| crystal | space group | system | theory | remark | highest-frequency Γ mode without LO–TO splitting [cm⁻¹] |
|---|---|---|---|---|---|
| Y2Ga2AlN5 | R3m | - | DFT-r2SCAN | without LO-TO splitting | 762 |
| TiB3N4 | Pm | - | DFT-PBEsol | without LO-TO splitting | 1237 |
| Hg2Br3I | Cm | - | SevenNet-l3i5+D3(BJ) (machine-learned potential) | without LO-TO splitting | 217 |
| Ta3Pd | Pm-3n | - | DFT (LDA) | without LO-TO splitting | 245 |
| Sc2ZrIn | P4/mmm | - | DFT-PBEsol | without LO-TO splitting | 213 |
| CaMgPH | P4/nmm | - | LDA+SOC | without LO-TO splitting | 948 |
| BaBi2O4 | C2/m | - | PET-OMAD-S+D3(BJ) (machine-learned potential) | without LO-TO splitting | 632 |
| MgIr2Sn2 | P-3m1 | under biaxial strain of +1.5% in the (11-20) plane | DFT-r2SCAN | without LO-TO splitting | 300 |